Calculations on Ga migration by the vacancy mechanism in MgO [Fm-3m] (path: the lowest for long-range travel, on Mg's site, paired with a vacancy of Mg, charge -1) with PBEsol (remark: not checked against measurements) yield a migration barrier of 1.98 eV. With PBEsol, we obtain for the Ni adatom on Ni-terminated δ-Ni2Si(100) (ideal cut, lowest-energy termination) (remark: the same calculation in r2SCAN missed its lab check on pure metals' adatoms) a migration barrier (along [010]) of 1.15 eV, an activation energy of diffusion, formation plus migration (along [010], stoichiometric crystal at 300 °C) of 1.59 eV and a migration barrier counted from the lowest metastable state on its path (along [010]) of 0.61 eV. With RPBE on r²SCAN geometries, we obtain for vacancy-mediated Ni diffusion in ZrN [Fm3̄m, no. 225] (substituting for Zr, as a complex with a vacant Zr site) (remark: not checked against measurements; activation energies built on it missed their lab check) a migration barrier (in all three dimensions) of 2.43 eV and a top of the highest hop in which the guest moves (above the lowest guest-vacancy pair) of 2.43 eV. Calculations on diffusion of the Cl_O-V_O complex in bixbyite Y₂O₃ (path: the lowest for long-range travel, charge +3) with r²SCAN (remark: not checked against measurements) yield a migration barrier of 1.81 eV. Calculations on vacancy-mediated Co diffusion in Al₃Sc [Pm3̄m, no. 221] (substituting for Al, as a complex with a vacant Al site) with optB86b-vdW on r²SCAN geometries (remark: not checked against measurements; activation energies built on it missed their lab check) yield a migration barrier (in all three dimensions) of 1.40 eV and a top of the highest hop in which the guest moves (above the lowest guest-vacancy pair) of 1.40 eV. With RPBE, we obtain for diffusion of the Ni vacancy along the Σ5 (310)[001] symmetric tilt grain boundary in CsCl-type NiAl (remark: not checked against measurements) a migration barrier (along [001]) of 1.11 eV, a migration barrier (along [1-30]) of 2.06 eV, a migration barrier in the easiest direction minus the bulk's of -1.27 eV and a migration barrier in the easiest direction minus the bulk's, plus the segregation energy of -1.32 eV. With PBEsol, we obtain for Si migration by the vacancy mechanism in Nb [Im-3m] (path: the lowest for long-range travel, on Nb's site, paired with a vacancy of Nb) (remark: an unconfirmed saddle) a migration barrier of 0.83 eV. Calculations on diffusion of the Si vacancy in bulk C11b WSi2 with r²SCAN (remark: not checked against measurements) yield a migration barrier of 0.68 eV. With r²SCAN, we obtain for a surface Pt vacancy on Pt-terminated Pt₂Si(101) (I4/mmm phase) (bulk-truncated surface, most stable termination) (remark: this method missed its lab check on pure metals' adatoms; this ideal face wouldn't be stable in equilibrium) a migration barrier (along [010]) of 1.09 eV and a migration barrier (across [010]) of 1.29 eV. With r²SCAN, we obtain for migration of the Co interstitial in NbB₂ [P6/mmm, no. 191] (remark: not checked against measurements; the ideal crystal is unstable in this method) a migration barrier (within the (001) plane) of 2.22 eV, a migration barrier (in all three dimensions) of 2.60 eV, a solution energy at the highest saddle (against bulk Co) of 6.81 eV, an energy of the true interstitial above the lowest form, where it takes a host atom's site of 2.14 eV and a migration barrier as a true interstitial, never resting on a host atom's site of 0.08 eV. Calculations on Au migration by the interstitial mechanism in β-Si3N4 [P63/m] (path: the lowest for long-range travel along one line, charge +1) with r²SCAN (remark: not checked against measurements) yield a migration barrier of 0.22 eV, a migration volume (positive if pressure raises the barrier) of 0.1 Å³, a slope of the migration barrier with tensile biaxial strain in the (001) plane of -17 meV/% and a slope of the migration barrier with tensile strain under uniaxial stress along [100] of -5 meV/%. Calculations on the Mo vacancy on bcc Mo(211) (ideal cut) with RPBE (remark: the same calculation in r2SCAN missed its lab check on pure metals' adatoms) yield a migration barrier (along [-111]) of 0.88 eV, an activation energy of diffusion, formation plus migration (along [-111]) of 1.68 eV, a migration barrier (across [-111]) of 1.73 eV and an activation energy of diffusion, formation plus migration (across [-111]) of 2.52 eV. With PBEsol, we obtain for migration of the C interstitial in rutile GeO₂ [P4₂/mnm, no. 136] (path: the lowest for long-range travel, charge +2) (remark: not checked against measurements) a migration barrier of 3.06 eV, a migration volume (positive if pressure raises the barrier) of 1.4 Å³, a slope of the migration barrier with tensile biaxial strain in the (001) plane of 19 meV/%, a slope of the migration barrier with tensile strain under uniaxial stress along [100] (minimum over orientations) of 5 meV/% and a slope of the migration barrier with tensile strain under uniaxial stress along [100] (maximum over orientations) of 5 meV/%. Calculations on migration of the He interstitial in bixbyite In₂O₃ [Ia3̄, no. 206] (path: the lowest for long-range travel, charge 0) with HSE06 (remark: not checked against measurements) yield a migration barrier of 0.94 eV, a migration volume (positive if pressure raises the barrier) of 2.5 Å³, a slope of the migration barrier with tensile biaxial strain in the (001) plane (minimum over orientations) of -40 meV/%, a slope of the migration barrier with tensile biaxial strain in the (001) plane (maximum over orientations) of -13 meV/%, a slope of the migration barrier with tensile strain under uniaxial stress along [110] (minimum over orientations) of -36 meV/% and a slope of the migration barrier with tensile strain under uniaxial stress along [110] (maximum over orientations) of 17 meV/%. Calculations on In migration by the vacancy mechanism in fcc Ir [Fm-3m] (path: the lowest for long-range travel, on Ir's site, paired with a vacancy of Ir) with PBEsol yield a migration barrier of 2.95 eV. Calculations on diffusion of the Ni self-interstitial along the Σ3 (111)[1-10] symmetric tilt grain boundary in fluorite NiSi2 with r²SCAN (remark: not checked against measurements) yield a migration barrier (along [1-10]) of 0.71 eV and a migration barrier (along [11-2]) of 0.71 eV. Calculations on vacancy-mediated Co diffusion in TiC [Fm3̄m, no. 225] (substituting for C, as a complex with a vacant C site) with RPBE on r²SCAN geometries (remark: not checked against measurements; a lower path may be missing; activation energies built on it missed their lab check) yield a migration barrier (in all three dimensions) of 2.11 eV and a top of the highest hop in which the guest moves (above the lowest guest-vacancy pair) of 0.51 eV. With HSE06, we obtain for In migration by the vacancy mechanism in hexagonal La2O3 [P-3m1] (path: the lowest for long-range travel within one plane, on La's site, paired with a vacancy of La, charge -3) (remark: not checked against measurements) a migration barrier of 1.52 eV. Calculations on vacancy-mediated Co diffusion in W [Pm3̄n, no. 223] (substituting for W, as a complex with a vacant W site) with RPBE on r²SCAN geometries (remark: not checked against measurements) yield a migration barrier (along [001]) of 2.81 eV, a upper bound on the migration barrier (in all three dimensions) of 2.85 eV, a top of the highest hop in which the guest moves (above the lowest guest-vacancy pair) of 2.31 eV and a solute-vacancy binding energy (positive if they attract) of 0.11 eV. With optB86b-vdW on r²SCAN geometries, we obtain for vacancy-mediated Ti diffusion in RuAl [Pm3̄m, no. 221] (substituting for Al, as a complex with a vacant Al site) (remark: not checked against measurements; activation energies built on it missed their lab check) a migration barrier (in all three dimensions) of 3.19 eV and a top of the highest hop in which the guest moves (above the lowest guest-vacancy pair) of 3.19 eV. With r²SCAN, we obtain for a native Ni interstitial in Al₃Ni [Pnma, no. 62] (remark: this method missed its lab check on diffusion in compounds) a migration barrier (along a) of 1.39 eV, an activation energy of diffusion, formation plus migration (along a, stoichiometric crystal at 300 °C) of 2.56 eV, a migration barrier (along b) of 0.82 eV, an activation energy of diffusion, formation plus migration (along b, stoichiometric crystal at 300 °C) of 1.99 eV, a migration barrier (along c) of 1.39 eV and an activation energy of diffusion, formation plus migration (along c, stoichiometric crystal at 300 °C) of 2.56 eV. With HSE06, we obtain for migration of the Ga interstitial in baddeleyite (ZrO₂) (path: the lowest for long-range travel within one plane, charge +3) (remark: not checked against measurements) a migration barrier of 2.38 eV. With r²SCAN, we obtain for diffusion of the Ti_Ga-V_Ga complex in GaAs (path: the lowest for long-range travel, charge -2) a migration barrier of 1.85 eV. With PBEsol, we obtain for the silicon adatom on a (001)-oriented, Si-terminated surface of ThSi₂-structure LaSi₂ (bulk-truncated surface, most stable termination) (remark: the same calculation in r2SCAN missed its lab check on pure metals' adatoms; this ideal face wouldn't be stable in equilibrium) a migration barrier (along the faster of two perpendicular surface axes) of 0.83 eV and a migration barrier (along the slower of two perpendicular surface axes) of 0.83 eV. Calculations on diffusion of the N_C-V_C complex in 4H-SiC [P6₃mc, no. 186] (path: the lowest for long-range travel within one plane, charge -1) with PBEsol (remark: not checked against measurements) yield a migration barrier of 3.37 eV. With PBEsol, we obtain for diffusion of the Re_Ti-V_Ti complex in TiN (path: the lowest for long-range travel) (remark: not checked against measurements) a migration barrier of 4.23 eV. Calculations on vacancy-mediated Mo diffusion in Rh [Fm3̄m, no. 225] (substituting for Rh, as a complex with a vacant Rh site) with PBEsol on r²SCAN geometries (remark: not checked against measurements; a lower, disordered structure isn't counted) yield a migration barrier (in all three dimensions) of 2.11 eV, a top of the highest hop in which the guest moves (above the lowest guest-vacancy pair) of 2.07 eV and a solute-vacancy binding energy (positive if they attract) of -0.06 eV. With HSE06, we obtain for migration of the S interstitial in AlN (path: the lowest for long-range travel within one plane, charge -2) (remark: depends on the cell's size; not checked against measurements) a migration barrier of 1.19 eV. Calculations on diffusion of the Si_Ga-V_Ga complex in GaN (path: the lowest for long-range travel within one plane, charge -2) with HSE06 (remark: not checked against measurements) yield a migration barrier of 3.64 eV. Calculations on a single Al adatom on the La-terminated (331) surface of C15-Al₂La (bulk-truncated surface, most stable termination) with r²SCAN (remark: this method missed its lab check on pure metals' adatoms; a lower path may exist; uses lower magnetic states in which it wasn't relaxed; this ideal face wouldn't be stable in equilibrium) yield a migration barrier (across [-110]) of 2.11 eV. Calculations on migration of the Ru interstitial in Ti₂CN [I4₁/amd, no. 141] (alloy with ordered site occupancies) with HSE06 on r²SCAN geometries (remark: not checked against measurements; a hybrid on so coarse a k-mesh is unreliable in a metal) yield a migration barrier (along [100]) of 0.84 eV. Calculations on diffusion of the Cu vacancy along the metastable form of the Σ5 (310)[001] symmetric tilt grain boundary in θ-CuAl2 with RPBE (remark: not checked against measurements; metastable, as the host can rebuild around the defect) yield a migration barrier (along [001]) of 0.49 eV, a migration barrier (along [1-30]) of 1.28 eV, a migration barrier in the easiest direction minus the bulk's of -0.17 eV and a migration barrier in the easiest direction minus the bulk's, plus the segregation energy of -0.53 eV.